Computed values

r²SCAN predicts that a neutral vacant Nb site in Mo13 Nb3 (Pm-3m, no. 221) (calculated in a cell of 32 atoms) has an electronic density of states near the Fermi level (within about 0.4 eV) of 0.624 states/eV per atom.